Computed values

AgZnIn2 in R-3m, +2.4% biaxial strain in the (0001) plane
functional: HSE06 hybrid DFT
calculated bandgap: 0.00 eV

Cd$_{3}$S$_{2}$Se in C2/c, #15
functional: HSE06 hybrid DFT
calculated bandgap: 0.74 eV

C9H6FeO8 in P-1, at 1.5 GPa
functional: r²SCAN0
calculated bandgap: 4.70 eV

V$_{2}$CAs$_{2}$ in R$\bar{3}$m, #166, -0.75% biaxial strain in the (0001) plane
functional: N12
calculated bandgap: 0.00 eV

Sc$_{4}$AuAg$_{2}$Al in R$\bar{3}$m, #166
functional: HSE06 hybrid DFT
calculated bandgap: 0.00 eV

KLaSn2O6 in P4/mmm, +1.2% uniaxial strain along [100]
functional: SCAN
calculated bandgap: 2.09 eV

Ca$_{3}$HfSnO$_{7}$ in I4mm, #107
functional: DD-RSH-CAM
calculated bandgap: 5.97 eV

PbGe14Si in P3m1
functional: HSE06 hybrid DFT
calculated bandgap: 0.00 eV